## Ag1 La1 Se2 (P2/m)
HSE results
calculated band gap: 2.63 eV

## B2 N1 P1 (P3m1)
GGA-PBEsol results
elastic constant C$_{44}$: 166.8 GPa
VRH Poisson's ratio: 0.165
Vickers hardness H$_{V}$ from an empirical formula: 28.81 GPa
longitudinal acoustic velocity (polycrystalline average): 12.23 km/s
v$_{t}$ (polycrystal): 7.745 km/s
Debye temperature from elastic constants: 1234 K